Calculated properties

formula  system  method  remark  binding energy versus interstitial H 3.9 Å into amorphous SiO<sub>2</sub>, positive if bound, p-type limit with E<sub>F</sub> at the a-HfO<sub>2</sub> VBM [eV]
oxygen vacancy with incorporated hydrogen near the interface of amorphous HfO<sub>2</sub> on amorphous SiO<sub>2</sub>, model 2  in the amorphous HfO<sub>2</sub>, 0.3 Å away from interface 1  DFT (r2SCAN)  one site in one model; a lower structure may be missing; the passivant doesn't stay bonded at the defect; an unsure charge correction; not checked against measurements  -0.26